First-principles data

GaAl₅P₆ (space group No. 25) was studied in PBE, where its energy of formation equals -0.59 eV/atom. HfZrSi2 (space group Pmn21) was studied in PBEsol, where its calculated band gap equals 0.00 eV. FeCoNi₂ (space group No. 25) was studied in MEAM (force field) (remark: without LO-TO splitting), where its top optical phonon equals 316 cm-1. The (11-20) surface of Li3InGa (space group R3m) (6.9 Å film) was studied in PBEsol (remark: doubtful), where its density of states within about 0.2 eV of the Fermi level equals 0.468 states/eV per atom. Within PBE, a (001) slab of SrAg₂Hg (space group No. 63) (7.5 Å film) is found to have a surface energy of 0.63 J/m2. Within PBEsol, a (110) slab of ZrTiSi₄ (space group No. 22) (8.6 Å film) is found to have a work function of 4.03 eV. Within PBEsol, the (001) surface of ZrGeO4 (space group I41/a) (5.3 Å film) is found to have a surface energy of 1.07 J/m2. Within PBEsol, a (001) slab of Ni₃Sn₄ (space group No. 12) (5.0 Å film) is found to have a density of states within about 0.2 eV of the Fermi level of 0.716 states/eV per atom. Zr4C3N (space group Pm-3m) was studied in PW91, where its energy of mixing from ZrN and ZrC in the Fm-3m structure equals -39.49 meV/atom. Ag substituting for Cd in CdHgSTe (space group R3m) (1 in 7) was studied in PBEsol, where its lattice constant a equals 4.320 Å, its lattice constant c equals 21.66 Å, its mean distance from the doped site to its 4 nearest neighbours equals 2.630 Å and its change in volume per atom equals -1.179 %. A (001) slab of Na₃HF₂ (space group No. 12) (12.7 Å film) was studied in PBE, where its distance between the film's outermost nuclei equals 11.74 Å and its shortest distance between two atoms equals 2.223 Å. Within r2SCAN, TaNb4VN6 (space group Amm2) is found to have a volume of 10.3 Å³/atom. Within PBEsol, a (010) slab of In₂AuSb₃ (space group No. 44) (20.9 Å film) is found to have a work function of 4.73 eV. A (101̄0) slab of Ga₅AlN₆ (space group No. 157) (9.5 Å film) was studied in r2SCAN, where its surface energy equals 1.98 J/m2. Within PBE+D3(BJ), BiInSe₃ (space group No. 160) is found to have a volume of 26.5 Å³/atom. A (112̄0) slab of Li₂AuAlAs₂ (space group No. 160) (4.3 Å film) was studied in RPBE, where its calculated smallest direct gap equals 1.900 eV.